When the (10-10) surface plane of rhombohedral RhCo (R-3m) (3.8 Å slab) is calculated with r2SCAN meta-GGA, the density of states within about 0.2 eV of the Fermi level is 1.033 states/eV per atom, the spin polarisation near the Fermi level is -62.56 % and the largest spin moment on one atom is 2.299 μB. We ran DFT (PBE) on the (110) surface plane of CsCl-type VMn (9.9 Å slab) (remark: doubtful) and found that its density of states within about 0.2 eV of the Fermi level is 0.849 states/eV per atom. When the (010) surface of TiSi (Cmmm) (4.1 Å film) is calculated with PW91, the density of states within about 0.2 eV of the Fermi level is 0.508 states/eV per atom. When a (110) film of Li (about 7 Å thick) is calculated with r2SCAN meta-GGA, the density of states within about 0.2 eV of the Fermi level is 0.476 states/eV per atom. We ran r2SCAN meta-GGA on a thin (101)-oriented layer of CoSn2 (thickness ~8 Å, Si replacing the outermost Sn atoms) and found that its density of states within about 0.2 eV of the Fermi level is 0.656 states/eV per atom. We ran DFT (PBEsol) on MoRuNi (C2/m) and found that its density of states within about 0.2 eV of the Fermi level is 1.057 states/eV per atom. When the (11-20) surface plane of hexagonal TiAl (P-6m2) (10.1 Å slab) is calculated with r2SCAN meta-GGA, the density of states within about 0.2 eV of the Fermi level is 0.697 states/eV per atom. We ran r2SCAN meta-GGA on an isolated sheet of monoclinic SbTaSe4 (Cm) (3-layer) and found that its density of states within about 0.2 eV of the Fermi level is 0.273 states/eV per atom. We ran DFT-LDA on a thin (100)-oriented layer of WGeSi (thickness t ≈ 8 Å) and found that its density of states within about 0.2 eV of the Fermi level is 0.538 states/eV per atom. When MnFe2Ni3 (Pmmm) is calculated with DFT (PBEsol), the density of states within about 0.2 eV of the Fermi level is 1.085 states/eV per atom, the spin polarisation near the Fermi level is 28.86 % and the largest spin moment on one atom is 2.412 μB. We ran DFT (PBEsol) on the (11-20) surface plane of rhombohedral PdAu (R-3m) (7.1 Å slab) and found that its density of states within about 0.2 eV of the Fermi level is 0.777 states/eV per atom. When a thin (11-20)-oriented layer of ZrWC2 (thickness t ≈ 9 Å (ordered-cell indices), Mo substitution at the outermost W sites) is calculated with r2SCAN meta-GGA, the density of states within about 0.2 eV of the Fermi level is 0.503 states/eV per atom.